Ag2ScSbO5 (P21/c) was studied in r2SCAN+rVV10, where its mass per unit volume equals 6.40 g/cm³, its formation energy with respect to competing phases equals 65 meV atom⁻¹ and its E_coh equals 4.80 eV/atom. Within HSE, In2CuNaTe4 (I-4) is found to have a calculated VBM–CBM gap of 1.32 eV. Mn2La3N6 (110) (I4/mmm) was studied in r²SCAN, where its ionization potential (IP) equals 3.75 eV. TcMoP2 (P-6m2) was studied in GGA-PBEsol, where its shear modulus G equals 108 GPa and its Young's modulus equals 283 GPa. Within r2SCAN+rVV10, ZrO(NO3)2 (P21) is found to have a mass per unit volume of 2.80 g/cm³, a formation energy with respect to competing phases of 39 meV atom⁻¹ and an E_coh of 4.83 eV/atom. Zr4Mn7Be (P-3m1) (double counting: fixed, bands: r2scan, kelvin: 600) was studied in r2SCAN+DMFT at 600 K with a fixed double counting, where its magnetic-ion character at the poorer band edge in DMFT, set to 0 if gapless or if a wide band determines the gap equals 0.00 %. RuTiO4 (P4/mmm) was studied in r²SCAN, where its mass per unit volume equals 6.39 g/cm³, its formation energy with respect to competing phases equals 253 meV atom⁻¹ and its E_coh equals 5.73 eV/atom. GaHoBr6 (P2_1/c) (non-spin-polarized) was studied in r2SCAN+rVV10 (remark: 4f levels left out), where its calculated VBM–CBM gap equals 3.21 eV. CaLiAs (111) (Pnma) was studied in r²SCAN, where its γ_surf equals 0.87 J/m^2. Within r²SCAN, Cr3RbO8 (0001) (P-3) is found to have an ionization potential (IP) of 5.03 eV. Within a learned potential, on a structure that the potential relaxed and DFT didn't, Ga4Co2Mn (P4/mmm) is found to have a MLIP-relaxed volume (no DFT relaxation) of 13.57 Å³/atom, a MLFF formation energy E_form of the MLFF-optimised structure without DFT re-optimisation of -0.227 eV/atom and a MLP-predicted formation energy with respect to competing phases for a structure relaxed by the MLP only, without DFT of 61 meV atom⁻¹. Within r²SCAN, Zr3MnN5 (P1) is found to have a calculated VBM–CBM gap of 1.17 eV. SrRh2Se4 (P-6) was studied in r²SCAN, where its volume per atom equals 21.1 Å³/atom. Within r²SCAN, the (101) surface of ScV2Pd4Sb4 (I-42m) is found to have an E_vac − E_F of 4.40 eV. MnVB2 (Amm2) was studied in the RPA on formation and cohesion (on r2SCAN's orbitals) (remark: from α-Mn), where its E_f (RPA) equals -0.59 eV/atom. Within constrained RPA (on r2SCAN's bands without spin), layered LiTiO2 (R-3m) is found to have a Hund's exchange J_H of the frontier d bands from constrained RPA of 0.45 eV, an ion-to-ion electron-transfer cost over the orbitals' spread due to hopping of 1.20, a cRPA U/W ratio of the frontier d bands of 1.76 and an on-site Coulomb repulsion U in the frontier d bands from constrained RPA of 4.8 eV. WMn2O5 (P1) was studied in r2SCAN+U, where its mass per unit volume equals 6.70 g/cm³ and its formation energy with respect to competing phases equals 48 meV atom⁻¹. Within r²SCAN, Ta3N4 (Pnma) is found to have a formation energy with respect to competing phases of -8 meV atom⁻¹ and a N(E_F) of 0.22 per eV per atom. Within GW (G0W0 from r2SCAN), Rb6As2TeSe3S4 (P-1) is found to have a calculated VBM–CBM gap of 3.42 eV. Within r²SCAN, MoNb2ZrAs4 (Pm) is found to have a formation energy of -0.71 eV/atom. MnCo4Se8 (F-43m) was studied in r²SCAN, where its volume per atom equals 19.4 Å³/atom. Within r2SCAN+rVV10, zirconium dicarbonate (Pbcn) is found to have a calculated VBM–CBM gap of 4.31 eV. Within r2SCAN+U, the (0001) surface of Ba8Mn3Os4WO24 (R-3m) is found to have a γ_surf of 1.26 J/m^2. Within r²SCAN, Hf2SiN4 (Pnma) is found to have a volume per atom of 10.8 Å³/atom. Within r²SCAN, MoGe3P5 (P6_3/mmc) is found to have a volume per atom of 20.7 Å³/atom. SnBe2Ag2S5 (P1) was studied in r2SCAN+rVV10, where its net magnetization equals 0.00 μ_B/atom. The (100) surface of Cu3In2Ga3P2S6 (I-42m) was studied in r2SCAN+rVV10, where its γ_surf equals 1.04 J/m^2. Within r²SCAN, half-Heusler PbPtZr is found to have a mass per unit volume of 12.13 g/cm³, a formation energy with respect to competing phases of -75 meV atom⁻¹ and an E_coh of 5.60 eV/atom. Ga3Zn2Cu3S8 (P-4) was studied in HSE, where its calculated VBM–CBM gap equals 2.28 eV. Mo3GeSi5 (P-4m2) was studied in r²SCAN, where its net magnetization equals 0.00 μ_B/atom. TcRuCa2O6 (P2_1/c) was studied in r²SCAN, where its maximum atomic magnetic moment μ_max equals 1.49 Bohr magnetons, its magnetic polarization J equals 0.00 T and its energy by which FM order is favored over the best competing order equals -89 meV per magnetic atom. Within r²SCAN, RuMg (I4_122) is found to have a formation energy of 0.04 eV/atom.